Simulation summary

When As2LaPt2Sr in P-3m1 is calculated with PBEsol + spin-orbit coupling, the superconducting transition temperature for μ* = 0.10 is 0.11 K and the superconducting transition temperature for μ* = 0.16 is 0.00 K. We ran DFT-r2SCAN on GaMg23Y6 in Fm-3m and found that its superconducting transition temperature for μ* = 0.10 is 0.00 K and its superconducting transition temperature for μ* = 0.16 is 0.00 K. We ran DFT-r2SCAN on MnP-type PdSi in Pnma and found that its superconducting transition temperature for μ* = 0.10 is 0.40 K and its superconducting transition temperature for μ* = 0.16 is 0.00 K. When AgSn2Zr in P4/nmm is calculated with DFT-r2SCAN, the superconducting transition temperature for μ* = 0.10 is 1.0 K and the superconducting transition temperature for μ* = 0.16 is 0.21 K. When BNi4Y in P6/mmm is calculated with DFT-r2SCAN, the superconducting transition temperature for μ* = 0.10 is 0.00 K and the superconducting transition temperature for μ* = 0.16 is 0.00 K. We ran DFT-r2SCAN on AuBaGeZn2 in I4mm and found that its superconducting transition temperature for μ* = 0.10 is 0.88 K and its superconducting transition temperature for μ* = 0.16 is 0.22 K. When As2Sc3Te in P6_3/mmc is calculated with PBEsol + spin-orbit coupling, the superconducting transition temperature for μ* = 0.10 is 0.00 K and the superconducting transition temperature for μ* = 0.16 is 0.00 K. When B2 RuGa in Pm-3m is calculated with DFT-r2SCAN, the superconducting transition temperature for μ* = 0.10 is 2.0 K and the superconducting transition temperature for μ* = 0.16 is 0.58 K. We ran DFT-r2SCAN on AuHfNi in I4mm and found that its superconducting transition temperature for μ* = 0.10 is 0.00 K and its superconducting transition temperature for μ* = 0.16 is 0.00 K. We ran PBEsol + spin-orbit coupling on BSc3Tl in Pm-3m and found that its superconducting transition temperature for μ* = 0.10 is 8.4 K and its superconducting transition temperature for μ* = 0.16 is 4.7 K. We ran DFT-r2SCAN on moncheite (PtTe2) and found that its superconducting transition temperature for μ* = 0.10 is 0.15 K and its superconducting transition temperature for μ* = 0.16 is 0.00 K. We ran DFT-r2SCAN on InLaNi2 in Pmma and found that its superconducting transition temperature for μ* = 0.10 is 0.38 K and its superconducting transition temperature for μ* = 0.16 is 0.00 K.